VKS2 (No. 166) | HSE06 | computed lowest direct bandgap 2.01 eV
NOF3 (P21/c) | HSE06 | computed lowest direct bandgap 7.71 eV
MgLi2SiTe4 (No. 82) | HSE06 | computed lowest direct bandgap 2.65 eV
SrBeSiO(BO3)2 (R3) | HSE06 | computed lowest direct bandgap 5.20 eV
GeSbTe3 (C2/m) | HSE06+D3 | computed lowest direct bandgap 0.50 eV | ρ_calc 6.20 g/cm^3 | formation energy with respect to competing phases 20 meV/atom
SnGeSi2 (No. 24) | HSE06 | computed lowest direct bandgap 1.11 eV
KSe2 (No. 36) | HSE06 | computed lowest direct bandgap 1.13 eV | computed energy gap including spin-orbit interaction 1.13 eV
Zn2BeGeP2Se2 (No. 115) | HSE06 | computed lowest direct bandgap 1.69 eV
alpha-GeTe (No. 160) | HSE06 | computed lowest direct bandgap 1.08 eV
vaterite LuBO3 (No. 15) | HSE06 | computed lowest direct bandgap 7.49 eV
As2S3 (No. 62) | HSE06+D3 | computed lowest direct bandgap 1.88 eV | ρ_calc 4.02 g/cm^3; vs lab value: As2S3 (phase not stated): smallest direct gap = 2.9 eV (single crystal, 10 K, strong direct-transition edge, optical absorption), density = 3490 kg/m³
SnGeTe2 (No. 160) | HSE06 | computed lowest direct bandgap 0.92 eV
La2NiRuO6 (P21/c) | r2SCAN | computed lowest direct bandgap 0.41 eV
BiSr2I (No. 166) | HSE06 | computed lowest direct bandgap 1.58 eV
NO3CBF4 (No. 2) | HSE06 | computed lowest direct bandgap 4.06 eV
AlGaHgSiAs4 (No. 82) | HSE06 | computed lowest direct bandgap 1.41 eV | computed energy gap including spin-orbit interaction 1.31 eV | ρ_calc 5.55 g/cm^3 | formation energy with respect to competing phases 14 meV/atom